Calculated properties

formula, case, method, remark, result
Ti at the Σ9 (114)[1-10] symmetric tilt grain boundary in bcc Mo, one solute atom per 0.84 nm², RPBE, the same calculation in r2SCAN missed its lab check, "minimum segregation energy over all sites, relative to a substitutional site in bulk Mo (negative if bound) -0.26 eV"
interfacial Co in the Mo(110)/Ti-TiN(111) coincidence interface (Ti-terminated TiN), "most compressed Mo site substituted (one solute per 0.98 nm²), 14:13 commensurate cells, misorientation 0.8°, TiN strains 0.2% and -2.7%", r2SCAN, "not checked against measurements; an idealized interface, with no sites tried inside the TiN", energy change on moving the solute from a substitutional site in bulk Mo to the segregation site 0.10 eV
Co at the Mo(110)/β-Si₃N₄(0001) coincidence interface, "most compressed Mo site substituted (one solute per 1.05 nm²), 15:2 commensurate cells, misorientation 19.5°, Si₃N₄ strains 3.6% and 1.5%", r2SCAN, "not checked against measurements; an idealized interface, with no sites tried inside the Si3N4", energy change on moving the solute from a substitutional site in bulk Mo to the segregation site 0.33 eV
"interfacial Re in the Mo(110)/Ta-TaN(0001) coincidence interface (Ta-terminated TaN, WC structure type)", "one impurity atom per 1.05 nm², near-coincidence match of 15:14 surface cells, in-plane rotation 0.4°, misfit accommodated by straining TaN 1.4% and -0.7%", PBEsol, "not checked against measurements; an idealized interface, with no sites tried inside the TaN", "minimum segregation energy over all sites, relative to a substitutional site in bulk Mo (negative if bound) -0.27 eV"
interfacial W in Mo(110)/bcc Ta(110) matched in a coincidence cell, "areal solute density 1/0.63 nm⁻², commensurate 9:8 surface cells, θ = 19.5°, ε(Ta) = 1.1%, 1.1%", PBEsol, "not checked against measurements; an idealized interface, with no sites tried inside the Ta; an atom of the conductor has entered the other material", "minimum segregation energy over all sites, relative to a substitutional site in bulk Mo (negative if bound) 0.00 eV"